Co3Fe2Si(131) surface (No. 65) by r2SCAN -> work function Φ 4.82 eV
BiSm2O2(102) surface (No. 139) by r2SCAN+rVV10 -> work function Φ 3.67 eV
Ti4N5(100) surface (No. 87) by PBEsol -> work function Φ 4.43 eV
β1-ZnNi(201) surface (No. 123), non-spin-polarized by r2SCAN -> work function Φ 4.33 eV
PdSrSi(100) surface (No. 198) by r2SCAN -> work function Φ 3.23 eV
rock-salt LaP(100) surface by r2SCAN+rVV10 -> work function Φ 3.84 eV
Al2Ga2Pr(112) surface (No. 139) by r2SCAN -> work function Φ 3.99 eV
IrMn3(10-13) surface (No. 194) by r2SCAN -> work function Φ 4.21 eV
Co5Fe6Mn(110) surface (No. 65) by r2SCAN -> work function Φ 4.19 eV
FeCo3 (Fm-3m), (110) surface by r2SCAN -> work function Φ 4.84 eV
Y2GeAs(111) surface (No. 63) by r2SCAN -> work function Φ 3.53 eV
NiFe8(62-1) surface (No. 12) by r2SCAN -> work function Φ 3.80 eV
LaGeBi (Cmcm), (151) surface by r2SCAN -> work function Φ 4.00 eV
AuPdO2(10-1) surface (No. 12) by r2SCAN -> work function Φ 6.14 eV
Ni2SrSi2N(213) surface (No. 139), non-spin-polarized by r2SCAN -> work function Φ 3.27 eV
IrFe4(501) surface (No. 87) by r2SCAN -> work function Φ 4.23 eV